Computed values

With PBE, we obtain for wurtzite SnC a calculated smallest direct gap of 1.287 eV. With PET-OMAD-S (machine-learned potential), we obtain for trigonal ordered W0.5Mo0.5N (space group P3m1) (uniaxial strain ∥ [11-20]: +1%) a volume of 11.5 Å³ per atom. With GW (G0W0 from PBEsol), we obtain for tetragonal ordered AlP0.5As0.5 (space group P-4m2) (uniaxially strained by +2% along [110], zero transverse strain) a calculated band gap of 2.01 eV. Calculations on LiSbO2 (space group P3m1) (at 2 GPa) with PBE+D3(BJ) yield a volume of 14.3 Å³ per atom. Calculations on L12 Fe3Pt (+1% biaxial strain parallel to (001)) with PBE yield a calculated band gap of 0.00 eV. With PBE, we obtain for CoPtCu (space group P3m1) (+4.5% biaxial strain in the (0001) plane, other dimensions held) a mean distance to the nearest neighbour of 2.614 Å, a shortest distance from Co to its first shell of neighbours of 2.590 Å and a longest distance from Co to its first shell of neighbours of 2.796 Å. With non-SCC DFTB (tight binding), we obtain for α-quartz SiO2 (-2% biaxial strain parallel to (0001)) an energy relative to the unstrained cell of 2.419 meV/atom and a mean in-plane stress, positive in tension of -1.655 GPa. Calculations on rhombohedral VTiCN (space group R3m) (uniaxial strain ∥ [0001]: -1.5%) with r2SCAN yield a density of states within about 0.2 eV of the Fermi level of 0.393 states/eV per atom and a mean Fermi velocity of 4.656 10⁵ m/s.